Calculated properties

PBE predicts that La2Ni3PdZn3Ge3 in P3m1 (remark: doubtful: it includes the strain energy of another functional's geometry) has an energy of mixing from La2Pd4Zn3Ge3 and La2Ni4Zn3Ge3 in the P6/mmm structure of 8.918 meV/atom.